Computed values

argyrodite ClLi₆O₅P was studied in LAK, where its E_f equals -2.42 eV per atom.

Within HSE06, Cd2ZnWO6 [P21/c] is found to have a calculated band gap of 3.96 eV.

Within AM05, Br₆HfHg₃Se₂ [P2₁/c] (+1.12% shear strain between [100] and [010]) is found to have an electron effective mass m* of 0.48 mₑ.

Within HSE06, GaN₄Sc₂Y [P1] (P1 order with 50% unlike pairs) is found to have a ΔE relative to the Cm ordered structure (54% unlike pairs) of 11.47 meV atom⁻¹.